dissociation of adsorbed Ru(C$_{2}$H$_{4}$) into Ru* and C$_{2}$H$_{4}$* on Ru(0001) by r2SCAN+rVV10//rev-vdW-DF2 (remark: this method puts whole depositions too far uphill) → reaction energy (each species adsorbed separately) 0.00 eV
amorphous Al$_{2}$O$_{3}$ surface bearing 7.2 OH groups per nm², reaction MoCl5 → MoCl4* + Cl* at a full inhibitor layer of trichloro(propyl)silane (bound by Si(nPr)Cl3 + H* → SiC3H7Cl2* + HCl; 2.7 per nm²), A = 1.11 nm² per cell by rev-vdW-DF2//r2SCAN+rVV10 (remark: not checked against measurements; in the adsorbed product the ligand only bridges to the surface; one patch of a glass that a learned potential made; the slab has a lower form) → reaction energy (from the separated reactants to the adsorbed products) 0.46 eV
silicon (100) surface, 2×1 dimer reconstruction, with one hydrogen atom on each dimer atom, reaction Si-H* + Hf(MeCp)2Me2 → Si-Hf(MeCp)2Me* + CH4 (Hf(MeCp)2Me2 = dimethylbis(methylcyclopentadienyl)hafnium), A = 1.18 nm² per cell by HSE06-D3(BJ)//r2SCAN+rVV10 (remark: not checked against measurements) → reaction energy (from the separated reactants to the adsorbed products) -1.63 eV, reaction energy (from the separated reactants to the separated products) -1.41 eV, desorption energy of the gaseous product 0.22 eV
clean TiN(100), reaction Mo(MeCp)(CO)2(NO) → Mo(MeCp)(CO)2* + NO* (Mo(MeCp)(CO)2(NO) = dicarbonyl(methylcyclopentadienyl)(nitrosyl)molybdenum), A = 1.16 nm² per cell by RPBE//r2SCAN+rVV10 (remark: not checked against measurements) → reaction energy (from the separated reactants to the adsorbed products, with the surface annealed) 0.77 eV
methylated amorphous SiO2 (a model of SiOCH), with 2.8 Si-CH3 and 1.4 OH per nm², reaction Ru(dmbd)(CO)3 → Ru(dmbd)(CO)2* + CO (Ru(dmbd)(CO)3 = tricarbonyl(2,3-dimethylbutadiene)ruthenium) at a full inhibitor layer of (dimethylamino)trimethylsilane (bound by SiMe3(NMe2) + H* → SiC3H9* + C2H7N; 0.7 per nm²), 1.45 nm² cell by r2SCAN+rVV10 (remark: not checked against measurements; a product has no bond to the surface, and might desorb; one patch of a glass that a learned potential made; the slab may have a lower form) → reaction energy (from the separated reactants to the adsorbed products) 1.07 eV, reaction energy (from the separated reactants to the separated products) 1.24 eV
reaction MoO2(acac)2* → MoO2(acac)* + acac* on Mo(321), acac: acetylacetonate by optB88-vdW//rev-vdW-DF2 (remark: this method puts whole depositions too far uphill) → reaction energy (each species adsorbed separately) -2.14 eV
CHCHC(CHC)CHC* + O* -> CCHC(CHC)CHC* + OH* on Co (0001) by optB88-vdW//rev-vdW-DF2 (remark: not checked against measurements) → reaction energy (each species adsorbed separately) 0.34 eV
breakdown of CH$_{3}$N(CH)CH already adsorbed on nickel (111) into CH$_{3}$NCH* and CH* by r2SCAN+rVV10//rev-vdW-DF2 (remark: not checked against measurements) → reaction energy (each species adsorbed separately) -0.53 eV